According to r²SCAN+rVV10 with HSE06 band edges, a F vacancy defect in AgBaTeF (P4/nmm) has a zero-phonon line (ZPL) for hole capture at q = 0 of 1.49 eV, an E_rel (h⁺ capture at q = 0) of 0.39 eV, an average phonon energy for hole capture in charge state 0 of 17 meV, a Huang–Rhys factor S (lower bound, hole capture, q = 0) of 22.9, a classical activation energy for non-radiative capture of a hole by the defect with charge 0 of 0.77 eV and a peak emission energy E_em for hole capture at charge 0 (if radiative) of 1.10 eV.

At the r²SCAN+rVV10 level, the (103) surface of Ca2SnSe3 (Immm) (ending in Ca2SnSe3 over Ca2SnSe3) shows a vertical relaxation of surface selenium (negative towards the centre of the slab) of 0.00 Å, a vertical relaxation of surface calcium (negative towards the centre of the slab) of -0.09 Å and a vertical relaxation of surface tin (negative towards the centre of the slab) of -0.12 Å.

According to DFT (r2SCAN), the (1 0 0) surface of In₅YCa₄ (P4/mmm) (top layer Ca₄Y, then 5 In) has a vacuum work function of 2.88 eV.

According to DD-RSH-CAM, a S vacancy defect in ZrKCsS₃ (C2/c) (site 4e at 0 0.79 0.25) (remark: further charges may be stable) has an ε(2+/+) − E_v of 2.38 eV, an E_c − ε(2+/+) of 1.63 eV, an ε(+/0) − E_v of 3.16 eV and an E_c − ε(+/0) of 0.86 eV.

According to DFT (r2SCAN), a dilute Rh dopant in Al₃Hf₃C₅ (P6₃/mmc) (remark: it replaces Al) has a dissolution energy at saturation of 3.99 eV and a volume change of 2.6 Å³ per solute atom.

At the DFT (r2SCAN) level, a neutral Al vacancy defect in Al₄Ba₃O₉ (P-1) (site 2i at 0.43 0.82 0.91, Al-rich) shows an E_f (unrelaxed) of 13.27 eV and a change in net magnetic moment of 1 μ_B.

At the r²SCAN+rVV10 with HSE06 band edges level, Li on Mg's site in MgCd2ZnTe4 (I-4) (in the growth that favours it most) shows an energy of defect formation with the Fermi level at the gap centre of 0.12 eV.

According to r²SCAN+U, YMn7O12 (Im-3) has a formation energy per atom of -2.25 eV atom⁻¹.

According to r²SCAN+U, a random substitutional alloy of NiₓZn₁₋ₓWO₄ (x = 0.375) (P2/c) has a formation energy per atom of -2.03 eV atom⁻¹.

At the hybrid DFT (HSE06) level, the (10-14) surface of 15R-ZnS (R3m) (top layer Zn, then S, from the bulk band edges) shows an ionization potential of 6.62 eV. In the lab, ZnS (phase not stated) shows an ionisation energy of 7.6 eV.

At the r²SCAN+rVV10 level, AmAt₃ (R-3) shows an exfoliation energy per unit area of 13.3 meV/Å², an E_exfoliation of 85 meV/atom, a work function W of the 2D sheet of 5.83 eV and a net magnetisation M of the isolated layer of 6 μB per formula unit.

According to hybrid DFT (HSE06), the (0 0 1) surface of CrCa₃N₃ (Cmcm) (top layer CrCa3N3, then CrCa3N3, from the bulk band edges) has an electron affinity χ of 2.29 eV.

At the DFT (r2SCAN) level, the (1 0 0) surface of fluorite-type CoSi₂ (top layer Co, then 2 Si) shows a vacuum work function of 3.86 eV. Experiment gives CoSi2 (Fm-3m) a work function of 4.4 eV (approximate mid-value of reported values).

At the DFT (r2SCAN) level, the (1 0 0) surface of Al₄Mo₂Yb (I4/mmm) (top layer 2 Al, then YbMo₂) shows a vacuum work function of 4.29 eV.

At the r²SCAN with HSE06 band edges level, antisite Er on the K sublattice in ScEr₃K₄O₈ (R-3m) (site 3a at 0 0 0) (remark: further charges may be stable) shows a zero-phonon line (ZPL) for hole capture at q = +1 of 4.35 eV, an E_rel (h⁺ capture at q = +1) of 1.25 eV, an average phonon energy for hole capture in charge state +1 of 51 meV, a Huang–Rhys factor S (lower bound, hole capture, q = +1) of 24.4, a classical activation energy for non-radiative capture of a hole by the defect with charge +1 of 1.91 eV and a peak emission energy E_em for hole capture at charge +1 (if radiative) of 3.10 eV.

At the r²SCAN with HSE06 band edges level, N substituting for O in La₂Si₂O₇ (C2/m) (site 2c at 0 0 0.5, in the growth that favours it most) shows an energy of defect formation with the Fermi level at the gap centre of 1.45 eV.